wurtzite gallium nitride, substitutional Ni on the Ga site, charge -1, spin 1, about C1 symmetry, nucleus: Ga with 4 N at 1.90 to 1.96 Å, 3.21 Å from the atom with the most spin by DD-PBE0 on HSE06 geometries (remark: the isotropic part lacks core polarization) => ⁶⁹Ga isotropic hyperfine coupling -10.3 MHz, ⁶⁹Ga anisotropic hyperfine parameter b (A∥ = a + 2b) 0.64 MHz